First-principles data

| compound | theory | energy change from the start [eV] |
|---|---|---|
| Si: the Si(001) surface with 1 B, 1 Cl and 2 Si added, structure 7a0290 | PBEsol | -0.20 |